First-principles data

## monoclinic N9Ta16V2 (C2/m), small pair separation
BEEF-vdW results
electronic density of states near the Fermi level (within about 0.4 eV): 0.427 states/eV per atom

## L12 Cu3Pd, Lu atom occupying a Pd lattice site, 1-in-8 replacement
r2SCAN+SOC results
electronic density of states near the Fermi level (within about 0.4 eV): 0.335 states/eV per atom

## trigonal CuF6Sb (P-31c)
r²SCAN results
electronic density of states near the Fermi level (within about 0.4 eV): 0.552 states/eV per atom

## rhombohedral NiRh4Si2 (R-3m)
HSEsol results
electronic density of states near the Fermi level (within about 0.4 eV): 0.504 states/eV per atom

## tetragonal GaO4Zn3 (I-42m), neutral interstitial H, 32-atom simulation cell
LDA results
electronic density of states near the Fermi level (within about 0.4 eV): 0.096 states/eV per atom

## delafossite PdCoO2 (R-3m), Sc substituting for Co, 1 in 7
HSE06 results
electronic density of states near the Fermi level (within about 0.4 eV): 0.087 states/eV per atom

## rhombohedral BaIrS6Sr3 (R-3c)
PBEsol results
remark: doubtful: the average over energy may be far from the value at the Fermi level itself, and can even change the other way
electronic density of states near the Fermi level (within about 0.4 eV): 0.536 states/eV per atom

## Mn2FeGaC (P2/m)
HSE06 results
electronic density of states near the Fermi level (within about 0.4 eV): 0.257 states/eV per atom
spin polarization around the Fermi energy: -3.20 %
maximum site-projected spin moment: 3.408 Bohr magnetons

## orthorhombic Ag5Au2Pd (Pbam), neutral antisite Au on the Pd sublattice, 32-atom simulation cell
r²SCAN results
electronic density of states near the Fermi level (within about 0.4 eV): 0.281 states/eV per atom

## triclinic Sc7Se12Te2Y7 (P1), small pair separation
r²SCAN results
electronic density of states near the Fermi level (within about 0.4 eV): 0.559 states/eV per atom

## cubic MoTaTiW (F-43m), neutral Mo vacancy, 32-atom simulation cell
r2SCAN-L results
electronic density of states near the Fermi level (within about 0.4 eV): 1.237 states/eV per atom

## hexagonal Cu3Sn (P6_3/mmc), Ge atom occupying a Cu lattice site, 1-in-18 replacement
PBEsol results
electronic density of states near the Fermi level (within about 0.4 eV): 0.264 states/eV per atom